Simulation summary

SiHBr2* dissociation into SiHBr* and Br* on the Si-terminated C49-TiSi2(021) surface (a < c < b) / RPBE//rev-vdW-DF2 (remark: not checked against measurements) / reaction energy with each species adsorbed separately -0.52 eV
(101) surface of α-cristobalite SiO2 with a single-silanol density of 4.9 nm⁻², etch step (*O)3Sn(OH) + HF(g) → (*O)3SnF + H2O(g) (HF replacing OH; Sn in place of the reacting Si atom), 1.63 nm² surface cell / RPBE//r²SCAN+rVV10 (remark: not checked against measurements) / relative energy of the separated products (separated reactants = 0) -0.25 eV / ΔE (separated reactants → adsorbed products) -0.61 eV / desorption energy of the gas-phase product 0.36 eV
a-HfO2 (6.7 OH/nm²), reaction HfCl4 → HfCl3* + Cl* at a full inhibitor layer of methanesulfonic acid (bound by MeSO3H + OH* → CH3SO3* + H2O; 4.2 per nm²), less one molecule per cell,, 1.19 nm² supercell / r²SCAN+rVV10 (remark: not checked against measurements; one patch of a glass that a learned potential made; other bonds change too; the reference layer relaxed to a lower form) / ΔE_rxn (separated reactants → adsorbed products) -0.58 eV
decomposition of adsorbed SiI3N(C(CH3)(NCH(CH3)2))(CH(CH3)2) to adsorbed SiI2N(C(CH3)(NCH(CH3)2))(CH(CH3)2) and an adsorbed iodine atom on the silicon-terminated (111) surface of CoSi2 / r²SCAN+rVV10//rev-vdW-DF2 (remark: not checked against measurements; a lower, chelated state may have been missed) / reaction energy with each species adsorbed separately -2.53 eV